ScTi3N in Pmn21; r2SCAN meta-GGA; elongation ratio of the Wulff shape: 1.05; Wulff shape flatness: 1.184; Wulff area fraction of the main facet family: 37 %; weighted surface energy of the Wulff shape: 1.92 J/m2; formation energy at a particle size of 5 nm: -0.553 eV atom⁻¹; sphericity of the Wulff shape: 0.95
IrMgO₄ in P2₁/c; r2SCAN meta-GGA; elongation ratio of the Wulff shape: 1.5; Wulff shape flatness: 1.022; Wulff area fraction of the main facet family: 55 %; weighted surface energy of the Wulff shape: 1.22 J/m2; formation energy at a particle size of 5 nm: -1.344 eV atom⁻¹; sphericity of the Wulff shape: 0.88
LaRhTeO6 in P-31c; r2SCAN meta-GGA; elongation ratio of the Wulff shape: 1; Wulff shape flatness: 1.08; weighted surface energy of the Wulff shape: 1.23 J/m2; formation energy at a particle size of 5 nm: -1.777 eV atom⁻¹; sphericity of the Wulff shape: 0.94
MgBeSi2P4 in I-4; r2SCAN+rVV10; elongation ratio of the Wulff shape: 1.11; Wulff shape flatness: 1; weighted surface energy of the Wulff shape: 1.11 J/m2; formation energy at a particle size of 5 nm: -0.265 eV atom⁻¹
CuSbSe in Pnma; r2SCAN+rVV10; elongation ratio of the Wulff shape: 1.15; Wulff shape flatness: 1.031; Wulff area fraction of the main facet family: 23 %; weighted surface energy of the Wulff shape: 0.52 J/m2; formation energy at a particle size of 5 nm: -0.046 eV atom⁻¹; sphericity of the Wulff shape: 0.95
stannite-type SnHgCu₂S₄; r2SCAN+rVV10; elongation ratio of the Wulff shape: 1; Wulff shape flatness: 1.16; Wulff area fraction of the main facet family: 29 %; weighted surface energy of the Wulff shape: 0.573 J/m2; formation energy at a particle size of 5 nm: -0.293 eV atom⁻¹; sphericity of the Wulff shape: 0.95
ζ-Fe2N-type W₂C; r2SCAN meta-GGA; elongation ratio of the Wulff shape: 1.02; Wulff shape flatness: 1.096; Wulff area fraction of the main facet family: 36 %; weighted surface energy of the Wulff shape: 2.86 J/m2; formation energy at a particle size of 5 nm: 0.275 eV atom⁻¹; sphericity of the Wulff shape: 0.95
Ba3Lu2O6 in I4/mmm; r2SCAN meta-GGA; elongation ratio of the Wulff shape: 1; Wulff shape flatness: 1.02; Wulff area fraction of the main facet family: 39 %; weighted surface energy of the Wulff shape: 0.77 J/m2; formation energy at a particle size of 5 nm: -3.157 eV atom⁻¹; sphericity of the Wulff shape: 0.899
Ag₂BaGe₂ in I4/mmm; r2SCAN+rVV10; elongation ratio of the Wulff shape: 1; Wulff shape flatness: 1.02; Wulff area fraction of the main facet family: 39 %; weighted surface energy of the Wulff shape: 0.91 J/m2; formation energy at a particle size of 5 nm: -0.212 eV atom⁻¹; sphericity of the Wulff shape: 0.95
A7 P in R-3m; vdW-DF3-opt2; elongation ratio of the Wulff shape: 1; Wulff shape flatness: 2.12; Wulff area fraction of the main facet family: 38 %; weighted surface energy of the Wulff shape: 0.48 J/m2; formation energy at a particle size of 5 nm: 0.080 eV atom⁻¹; sphericity of the Wulff shape: 0.83
AlWGe in P3₂12; r2SCAN+rVV10; elongation ratio of the Wulff shape: 1.12; Wulff shape flatness: 1; weighted surface energy of the Wulff shape: 2.23 J/m2; formation energy at a particle size of 5 nm: 0.170 eV atom⁻¹; sphericity of the Wulff shape: 0.96
Bi₅Au₃Na₂ in Cmc2₁; r2SCAN+rVV10; elongation ratio of the Wulff shape: 1.01; Wulff shape flatness: 1.019; Wulff area fraction of the main facet family: 17 %; weighted surface energy of the Wulff shape: 0.49 J/m2; formation energy at a particle size of 5 nm: -0.033 eV atom⁻¹; sphericity of the Wulff shape: 0.97
KBrF₄ in I4/mcm; r2SCAN+U; elongation ratio of the Wulff shape: 1.371; Wulff shape flatness: 1; Wulff area fraction of the main facet family: 58 %; weighted surface energy of the Wulff shape: 0.18 J/m2; formation energy at a particle size of 5 nm: -1.731 eV atom⁻¹; sphericity of the Wulff shape: 0.89
Sc4GeTe3 in Cmmm; r2SCAN+rVV10; elongation ratio of the Wulff shape: 1.05; Wulff shape flatness: 1.012; Wulff area fraction of the main facet family: 67 %; weighted surface energy of the Wulff shape: 0.66 J/m2; formation energy at a particle size of 5 nm: -1.141 eV atom⁻¹; sphericity of the Wulff shape: 0.81
Ir₂Zr₄N in Fd-3m; r2SCAN meta-GGA; elongation ratio of the Wulff shape: 1; Wulff shape flatness: 1; weighted surface energy of the Wulff shape: 2.142 J/m2; formation energy at a particle size of 5 nm: -0.922 eV atom⁻¹; sphericity of the Wulff shape: 0.99
theta-Al₂O₃ in C2/m; r2SCAN meta-GGA (remark: with most of the surface rearranged); elongation ratio of the Wulff shape: 1.1; Wulff shape flatness: 1.41; Wulff area fraction of the main facet family: 47 %; weighted surface energy of the Wulff shape: 1.05 J/m2; formation energy at a particle size of 5 nm: -3.197 eV atom⁻¹; sphericity of the Wulff shape: 0.813 [experimental value: Al2O3 (phase not stated): mean surface energy = 0.9 J/m²]
LaZnSbO in P4/nmm; r2SCAN+rVV10; elongation ratio of the Wulff shape: 1; Wulff shape flatness: 1.217; weighted surface energy of the Wulff shape: 0.73 J/m2; formation energy at a particle size of 5 nm: -1.830 eV atom⁻¹; sphericity of the Wulff shape: 0.87
Hf₃GeO₈ in I-42m; r2SCAN meta-GGA; elongation ratio of the Wulff shape: 1; Wulff shape flatness: 1.14; weighted surface energy of the Wulff shape: 1.56 J/m2; formation energy at a particle size of 5 nm: -3.169 eV atom⁻¹; sphericity of the Wulff shape: 0.947
BaSr3 in Pm-3m; r2SCAN meta-GGA; elongation ratio of the Wulff shape: 1; Wulff shape flatness: 1; weighted surface energy of the Wulff shape: 0.319 J/m2; formation energy at a particle size of 5 nm: 0.167 eV atom⁻¹
Co₂CaP₂ in I4/mmm; r2SCAN meta-GGA; elongation ratio of the Wulff shape: 1; Wulff shape flatness: 1.472; Wulff area fraction of the main facet family: 37 %; weighted surface energy of the Wulff shape: 1.25 J/m2; formation energy at a particle size of 5 nm: -0.717 eV atom⁻¹; sphericity of the Wulff shape: 0.93
NbNa₂I₆ in R-3; r2SCAN+rVV10; elongation ratio of the Wulff shape: 1; Wulff shape flatness: 1.89; Wulff area fraction of the main facet family: 34 %; weighted surface energy of the Wulff shape: 0.16 J/m2; formation energy at a particle size of 5 nm: -0.887 eV atom⁻¹; sphericity of the Wulff shape: 0.87
Ru₂Bi₂O₇ in Fd-3m; r2SCAN meta-GGA; elongation ratio of the Wulff shape: 1; Wulff shape flatness: 1; weighted surface energy of the Wulff shape: 0.95 J/m2; formation energy at a particle size of 5 nm: -1.133 eV atom⁻¹; sphericity of the Wulff shape: 0.96
Cu₂GeTe₂Se in Imm2; r2SCAN+rVV10; elongation ratio of the Wulff shape: 1.06; Wulff shape flatness: 1.018; Wulff area fraction of the main facet family: 30 %; weighted surface energy of the Wulff shape: 0.49 J/m2; formation energy at a particle size of 5 nm: -0.047 eV atom⁻¹; sphericity of the Wulff shape: 0.94
Ti₄CsS₈ in R-3m; r2SCAN meta-GGA; elongation ratio of the Wulff shape: 1; Wulff shape flatness: 2.17; Wulff area fraction of the main facet family: 34 %; weighted surface energy of the Wulff shape: 0.259 J/m2; formation energy at a particle size of 5 nm: -1.552 eV atom⁻¹; sphericity of the Wulff shape: 0.85
beta-Nb2N in P-31m; r2SCAN meta-GGA; elongation ratio of the Wulff shape: 1.08; Wulff shape flatness: 1; Wulff area fraction of the main facet family: 48 %; weighted surface energy of the Wulff shape: 2.58 J/m2; formation energy at a particle size of 5 nm: -0.777 eV atom⁻¹; sphericity of the Wulff shape: 0.95
LiInGeO4 in Pnma; r2SCAN meta-GGA; elongation ratio of the Wulff shape: 1.17; Wulff shape flatness: 1.07; Wulff area fraction of the main facet family: 29 %; weighted surface energy of the Wulff shape: 1.123 J/m2; formation energy at a particle size of 5 nm: -1.872 eV atom⁻¹; sphericity of the Wulff shape: 0.93
BiRhDy in P-62m; r2SCAN+rVV10; elongation ratio of the Wulff shape: 1; Wulff shape flatness: 1.09; Wulff area fraction of the main facet family: 69 %; weighted surface energy of the Wulff shape: 1.13 J/m2; formation energy at a particle size of 5 nm: -0.671 eV atom⁻¹; sphericity of the Wulff shape: 0.94
ErHg2Pb in P4/mmm; r2SCAN+rVV10; elongation ratio of the Wulff shape: 1; Wulff shape flatness: 1.038; Wulff area fraction of the main facet family: 38 %; weighted surface energy of the Wulff shape: 0.91 J/m2; formation energy at a particle size of 5 nm: -0.241 eV atom⁻¹; sphericity of the Wulff shape: 0.96
Sr3Au11 in Immm; r2SCAN+rVV10; elongation ratio of the Wulff shape: 1.01; Wulff shape flatness: 1.06; Wulff area fraction of the main facet family: 49 %; weighted surface energy of the Wulff shape: 0.965 J/m2; formation energy at a particle size of 5 nm: -0.360 eV atom⁻¹; sphericity of the Wulff shape: 0.95
Mg3RuO6 in R-3; r2SCAN meta-GGA (remark: with most of the surface rearranged); elongation ratio of the Wulff shape: 1.15; Wulff shape flatness: 1; weighted surface energy of the Wulff shape: 1.076 J/m2; formation energy at a particle size of 5 nm: -2.028 eV atom⁻¹; sphericity of the Wulff shape: 0.96
Ruddlesden–Popper Sr3Ti2O7 in I4/mmm; r2SCAN meta-GGA; elongation ratio of the Wulff shape: 1; Wulff shape flatness: 1.33; Wulff area fraction of the main facet family: 40 %; weighted surface energy of the Wulff shape: 0.97 J/m2; formation energy at a particle size of 5 nm: -3.288 eV atom⁻¹; sphericity of the Wulff shape: 0.88
ZrMnAl in Amm2; r2SCAN meta-GGA; elongation ratio of the Wulff shape: 1.08; Wulff shape flatness: 1; weighted surface energy of the Wulff shape: 1.86 J/m2; formation energy at a particle size of 5 nm: -0.167 eV atom⁻¹; sphericity of the Wulff shape: 0.97